Computed values

crystal & space group & system & method & remark & result \\
\hline
orthorhombic BeGeN$_{2}$ (110) & Pna2$_{1}$ & outermost layer GeN, subsurface GeN and BeN, from the bulk band edges & DFT-HSE06 & - & E$_{vac}$ − E$_{CBM}$ 1.88 eV \\
MgHg3S4 & P-43m & S on Hg's site & DFT-HSE06 & - & (4+/3+) transition level above the valence band 0.09 eV; (4+/3+) transition level below the conduction band 1.28 eV; (3+/2+) triple donor level above the valence band 0.29 eV; (3+/2+) triple donor level below the conduction band 1.08 eV; (2+/1+) double donor level above the valence band 0.36 eV; (2+/1+) double donor level below the conduction band 1.01 eV \\
tetragonal Ni$_{8}$Ge (110) & I4/mmm & outermost layer 3 Ni, subsurface 3 Ni & DFT-r2SCAN & - & electron work function 4.91 eV \\
alpha-Al$_{2}$O$_{3}$ & R$\bar{3}$c & Zn-Ca pair (Zn$_\text{Al}$–Ca$_\text{Al}$) & DFT-r2SCAN & the host may rearrange around Ca_Al–Zn_Al(+1) & (1+/0) donor level above the valence band 0.13 eV \\
orthorhombic Ba$_{6}$Ag$_{2}$Ga & Fmmm & - & r2SCAN+rVV10 & - & exfoliation energy per unit area 43.7 meV Å⁻²; E$_{exfoliation}$ 245 meV atom⁻¹; N(E$_{F}$) of the monolayer 0.80 per eV per atom; single-layer work function Φ 2.77 eV; single-layer total magnetization 2.15 μB per formula unit \\
monoclinic HfZrO$_{4}$ & Pc & Y-Sr pair (Y$_\text{Hf}$–Sr$_\text{Hf}$), ordered alloy & PBE0 & the host may rearrange around Sr_Hf–Y_Hf(+1); the host may rearrange around Sr_Hf(+1) & binding energy (Sr$_\text{Hf}^{1+}$ + Y$_\text{Hf}^{0}$ → (Sr$_\text{Hf}$-Y$_\text{Hf}$)$^{1+}$, energy cost of separating the pair) 0.41 eV \\
YCuHfS4 & Imma & (011) surface, ending in half a plane of Y over Cu, from the bulk band edges & DFT-r2SCAN & - & ionisation energy 3.61 eV \\
MoPt2 & Immm & neutral Pt vacancy, Pt-rich & DFT-r2SCAN & - & formation energy without structural relaxation 2.59 eV; net moment change 0.0 μB \\
cubic NbN & Fm$\bar{3}$m & isolated Ir impurity & DFT-r2SCAN & it replaces N & E$_{sol}$ at the solubility limit 3.85 eV; volume change 15.1 Å³ per solute atom \\
tetragonal Sr$_{2}$Cu$_{3}$O$_{4}$Cl$_{2}$ (103) & I4/mmm & outermost layer Cu, subsurface O$_{2}$Cl and, on the other side, outermost layer O$_{2}$Cl, subsurface Sr & DFT-r2SCAN & - & average surface energy of the two slab faces 0.70 J/m^2; average of the principal surface stresses (mean of both faces, tension positive) 0.3 N/m \\
tetragonal ScZrN$_{2}$ & P4/mmm & isolated Ni impurity & DFT-r2SCAN & it replaces Sc; with a chemical potential of -3.49 eV for the replaced atom & dissolution energy from the elemental solute 1.40 eV \\
quadruple perovskite SrCu3Fe4O12 & Im-3 & - & r2SCAN+U & - & shortest Cu–O distance 1.85 Å; shortest Fe–O distance 2.00 Å; shortest Sr–O distance 2.65 Å \\
orthorhombic MgSe$_{2}$O$_{5}$ & Pbcn & substitutional vanadium impurity at the Mg site & DFT-HSE06 & - & (2−/3−) triple acceptor level above the valence band 4.14 eV; (2−/3−) triple acceptor level below the conduction band 0.26 eV \\
tetragonal YbPb (101) & P4/mmm & outermost layer YbPb, subsurface YbPb & DFT-r2SCAN & - & surface energy per unit area 0.63 J/m^2 \\
SrPdSi3 & I4mm & (001) surface, ending in half a plane of Sr over Si and, on the other side, ending in half a plane of Sr over Pd & DFT-r2SCAN & - & average surface energy of the two slab faces 1.17 J/m^2; average of the principal surface stresses (mean of both faces, tension positive) 0.3 N/m \\
trigonal Pd$_{3}$P$_{2}$S$_{8}$ & P$\bar{3}$m1 & substitutional vanadium impurity at the Pd site, at the allowed chemical potentials that minimize its formation energy & r2SCAN+rVV10 with HSE06 band edges & - & formation energy (charge +3, Fermi level at VBM) 1.01 eV; formation energy (charge +2, Fermi level at VBM) 0.13 eV; formation energy (charge +1, Fermi level at VBM) 0.11 eV; formation energy (charge 0, Fermi level at VBM) 1.58 eV; formation energy (charge -1, Fermi level at VBM) 3.97 eV \\